Computed values

GGA-PBEsol gives a (11-20)-oriented Pt4ThSi surface (P6/mmm) a surface formation energy of 1.62 J m-2.
r²SCAN predicts that a (051)-oriented Ba3Cs2O surface (Pmmn) (remark: perhaps lowered by a distortion) has a surface formation energy of 0.11 J m-2.
r²SCAN predicts that a (111)-oriented Mg2Si5N8 surface (Cc) (remark: may be polar) has a surface formation energy of 2.30 J m-2.
r2SCAN+U predicts that a (100)-oriented K5CuO4 surface (Cc) (remark: may be polar) has a surface formation energy of 0.39 J m-2.
r2SCAN+rVV10 predicts that the (110) surface of Sn4Bi3 (I-43d) has a surface formation energy of 0.46 J m-2.
r²SCAN predicts that a (02-21)-oriented Si19As4 surface (P3m1) has a surface formation energy of 1.29 J m-2.
r²SCAN predicts that a (211)-oriented Ni2BaP8 surface (I4/mmm) (non-spin-polarized) (remark: perhaps lowered by a distortion) has a surface formation energy of 0.36 J m-2.
r2SCAN+rVV10 gives the (001) surface of TlPb2Br5 (I4/mcm) (another cut) (remark: may be polar) a surface formation energy of 0.39 J m-2.
r²SCAN predicts that a (100)-oriented CoNb2B2 surface (P4/mbm) has a surface formation energy of 3.26 J m-2.
r²SCAN predicts that the (101) surface of ScPtAl (Pnma) has a surface formation energy of 1.55 J m-2.
r²SCAN predicts that a (211)-oriented Zn7Fe surface (Fm-3m) has a surface formation energy of 1.09 J m-2.
r²SCAN predicts that a (100)-oriented MgS2 surface (Pa-3) has a surface formation energy of 0.48 J m-2.
r²SCAN gives a (10-11)-oriented La6Sr21O26 surface (R3m) a surface formation energy of 0.80 J m-2.
r²SCAN gives a (107)-oriented TaP surface (I4_1md) a surface formation energy of 2.64 J m-2.
r²SCAN gives a (10-11)-oriented CrN2 surface (P6_3/mmc) (non-spin-polarized) a surface formation energy of 2.73 J m-2.
r²SCAN predicts that a (2-1-12)-oriented AlYTeO6 surface (P312) has a surface formation energy of 1.44 J m-2.
r²SCAN gives a (10-14)-oriented ZnAu2Cs surface (R-3m) a surface formation energy of 0.42 J m-2.
r2SCAN+rVV10 gives a (0001)-oriented Bi2Pb2Te2Se3 surface (P-3m1) a surface formation energy of 0.15 J m-2.
r2SCAN+rVV10 predicts that the (211) surface of OF2 (Aea2) (another cut) has a surface formation energy of 0.09 J m-2.
r²SCAN predicts that a (0001)-oriented BeMgBN surface (P6_3/mmc) has a surface formation energy of 1.62 J m-2.
r2SCAN+rVV10 predicts that a (110)-oriented Ta5SiSb2 surface (I4/mcm) has a surface formation energy of 1.73 J m-2.
r2SCAN+rVV10 gives a (10-15)-oriented MoWSe2S2 surface (P-6m2) (remark: may be polar) a surface formation energy of 1.13 J m-2.
r²SCAN gives a (101)-oriented SnAl2ZnN4 surface (P-42m) a surface formation energy of 2.85 J m-2.
r²SCAN predicts that a (11-2)-oriented BeMnB3 surface (Cm) (non-spin-polarized) has a surface formation energy of 2.84 J m-2.
GGA-PBEsol gives a (0001)-oriented Al6Zn8Cu3Sc2 surface (R-3m) a surface formation energy of 1.17 J m-2.
r²SCAN predicts that a (10-11)-oriented Ti3SiC2 MAX phase surface has a surface formation energy of 2.32 J m-2.
r²SCAN gives the (21-30) surface of Y4InN3 (P63/mmc) a surface formation energy of 1.46 J m-2.
r2SCAN+U predicts that a (101)-oriented InNi2YO7 surface (Imma) (non-spin-polarized) (remark: may be polar) has a surface formation energy of 1.54 J m-2.
r²SCAN predicts that a (11-1)-oriented GaMnCsF7 surface (C2) (remark: may be polar) has a surface formation energy of 0.42 J m-2.
r²SCAN predicts that a (001)-oriented InSI surface (Pbca) has a surface formation energy of 0.03 J m-2.
r²SCAN gives a (20-1)-oriented Ta7Cu6LuO22 surface (C2) (remark: may be polar) a surface formation energy of 1.00 J m-2.
r2SCAN+rVV10 gives the (111) surface of BaV2O6 (Pbam) a surface formation energy of 0.55 J m-2.